Computed values

Within HSE06, a neutral Mo-on-Te antisite (3-fold site) in BaMo6Te8 (R-3) (30-atom cell) (remark: doubtful: the average over energy may be far from the value at the Fermi level itself, and can even change the other way) is found to have a density of states N(E) averaged over approximately EF ± 0.4 eV of 0.241 states/eV per atom.
Si replacing C in cubic TiC (1-in-27 replacement) was studied in r2SCAN+D3(BJ)-ATM, where its density of states N(E) averaged over approximately EF ± 0.4 eV equals 0.147 states/eV per atom.